Computed values

Formula	Symmetry	Functional	Result
ordered Mg0.8Cd0.2S	R-3m, No. 166	r2SCAN	orientationally averaged coefficient of linear thermal expansion α_L at room temperature from fully quasiharmonic r²SCAN calculations 18.0 ×10⁻⁶ K⁻¹; absolute ratio of negative- to positive-Grüneisen mode contributions to thermal expansion at room temperature, calculated with r²SCAN 0.00 %; r2SCAN mismatch in average coefficient of linear thermal expansion at room temperature against a target of 17 × 10⁻⁶/K 0.5 ×10⁻⁶ K⁻¹
MgZr(BO3)2	R-3	r2SCAN	orientationally averaged coefficient of linear thermal expansion α_L at room temperature from fully quasiharmonic r²SCAN calculations 6.6 ×10⁻⁶ K⁻¹; absolute ratio of negative- to positive-Grüneisen mode contributions to thermal expansion at room temperature, calculated with r²SCAN 3 %